Calculated properties

Calculations on Hf4TaN4H (I4/m) with GGA-PBEsol yield a bulk modulus of 272 GPa. With r²SCAN, we obtain for Zr3Ru2OsB3 (Pmma) a bulk modulus of 241 GPa. With r²SCAN, we obtain for NiCoNbZrSi2 (Pmn21, #31) a bulk modulus of 202 GPa. Calculations on SnAl4CaSi4O16 (P-3, #147) with r2SCAN+rVV10 yield a bulk modulus of 107 GPa. With r²SCAN, we obtain for ScYLa2O6 (P21/c, #14) a bulk modulus of 154 GPa. Calculations on Be3MgTe4 (I-42m, #121) with r2SCAN+rVV10 yield a bulk modulus of 54 GPa. Calculations on YKTe2 (R-3m, #166) with r2SCAN+rVV10 yield a bulk modulus of 32 GPa. With r²SCAN, we obtain for CoCaN (P4/mmm, #123) a bulk modulus of 104 GPa. Calculations on Lu4Ca3O9 (C2/m, #12) with r²SCAN yield a bulk modulus of 139 GPa. With r²SCAN, we obtain for La5Tl2 (C2/c) a bulk modulus of 37 GPa. With r²SCAN, we obtain for Al7Co8Mg (Pm-3m, #221) a bulk modulus of 187 GPa. Calculations on Hf4BN3 (Pm-3m, #221) with r²SCAN yield a bulk modulus of 251 GPa.